C15 ZrMn2 (Fd-3m), spins alternating (001) planes by DFT (PBE) => density 7.607 g/cm³, mean distance to the nearest neighbour 2.607 Å
indium nitride (InN) by DFT (PBEsol) => density 6.946 g/cm³, mean distance to the nearest neighbour 2.153 Å, lattice constant a 3.531 Å, lattice constant c 5.704 Å, mean distance from the In site to its 4 nearest neighbours 2.155 Å; vs expt.: density 6.81 g/cm³ (298 K), a = 3.545, c = 5.703 Å (wurtzite)
Al3B3N4As2 (P3m1, No. 156) by rev-vdW-DF2 => density 3.181 g/cm³, mean distance to the nearest neighbour 1.865 Å, lattice constant a 2.922 Å, lattice constant c 22.54 Å, mean distance from the As site to its 3 nearest neighbours 2.356 Å
AlNbMo2 (Fm-3m, No. 225) by DFT (PBE) => density 8.046 g/cm³, mean distance to the nearest neighbour 2.754 Å, lattice constant a 6.361 Å, mean distance from the Al site to its 8 nearest neighbours 2.754 Å
ZnVO2S (P4/mmm) by DFT (PBE) => density 4.370 g/cm³, mean distance to the nearest neighbour 2.125 Å, lattice constant a 3.647 Å, lattice constant c 5.153 Å, mean distance from the Zn site to its 4 nearest neighbours 2.579 Å
BaPbZrSnO6 (Pmmm, No. 47) by DFT (PBEsol) => density 7.640 g/cm³, mean distance to the nearest neighbour 2.230 Å, lattice constant a 4.159 Å, lattice constant b 5.818 Å, lattice constant c 5.842 Å, mean distance from the Sn site to its 6 nearest neighbours 2.060 Å
H4CoO2BrCl (Cm, No. 8), AFM, alternating (110) planes by DFT (PBE) => density 2.758 g/cm³, mean distance to the nearest neighbour 1.395 Å
In2AsP (P-4m2, No. 115) by DFT (PBEsol) => density 6.637 g/cm³, mean distance to the nearest neighbour 2.743 Å, lattice constant a 5.314 Å, lattice constant c 2.973 Å, mean distance from the P site to its 10 nearest neighbours 3.110 Å
potassium copper trichloride (KCuCl3) (Pm-3m, No. 221) by DFT (PBE) => density 3.026 g/cm³, mean distance to the nearest neighbour 2.631 Å, lattice constant a 4.859 Å, mean distance from the Cu site to its 6 nearest neighbours 2.429 Å; vs expt.: KCuCl3 (monoclinic, P21/c): density 2.86 g/cm³
CdHgCa2S4 (P3m1) by DFT (PBE) => density 3.750 g/cm³, mean distance to the nearest neighbour 2.616 Å, lattice constant a 4.352 Å, lattice constant c 14.08 Å, mean distance from the Ca site to its 4 nearest neighbours 2.694 Å
LaEuRu4Al6 (P6/mmm) by DFT (PBEsol) => density 6.791 g/cm³, mean distance to the nearest neighbour 2.654 Å, lattice constant a 5.497 Å, lattice constant c 8.009 Å, mean distance from the La site to its 18 nearest neighbours 3.328 Å
Ba3SnTi2O9 (Cmmm) by DFT (PBEsol) => density 6.521 g/cm³, mean distance to the nearest neighbour 2.145 Å, lattice constant a 5.691 Å, lattice constant b 17.07 Å, lattice constant c 4.039 Å, mean distance from the Ba site to its 12 nearest neighbours 2.849 Å